Calculated properties

Within HSE06, the magnesium–nitrogen complex (Mg(Hf)–N(O)) in monoclinic hafnium oxide (No. 14) (charge 0, spin 1/2, on the O site with 3 Hf at a mean 2.08 Å, about C1 symmetry, nucleus: Hf with 6 O at 2.09 to 2.19 Å and 1 N at 2.21 Å, 2.21 Å from the atom with the most spin) is found to have a Voronoi spin population of the atom of -0.007 electrons, a local s-channel spin population (PAW-sphere projection) of -0.001 electrons, a Np↑ − Np↓ in the atom's PAW sphere of -0.001 electrons and a d contribution to the site's PAW-sphere spin magnetisation of -0.008 electrons. Within HSE06-D3(BJ)//r2SCAN+rVV10 with a ωB97M-V cluster correction, the reaction Ga-O-H* + SiH3(NiPr2) → Ga-O-SiH3* + HNiPr2 (next cycle's ligand exchange; following O-H* + GaMe3 → O-GaMe2* + CH4 and then O-GaMe2* + H2O → O-GaMe(OH)* + CH4 and then O-GaMe(OH)* + H2O → O-Ga(OH)2* + CH4; the grafted Ga is bonded to one O and one OH of the surface) on low-cristobalite SiO2(101) carrying 4.9 single (Q³) SiOH groups per 100 Å² (calculated in a cell of 1.63 square nanometers) (remark: not checked against measurements; the reference surface relaxed to a lower form; the starting fragment isn't quite the equation's) is found to have an adsorption energy E_ads of the reactant (negative = exothermic) of -0.92 eV, a ΔE from infinitely separated reactants to infinitely separated products of -0.64 eV, a net energy change for adsorption plus surface reaction, starting from separated reactants and excluding product desorption of -1.06 eV and an energy required to desorb the gaseous product of 0.42 eV.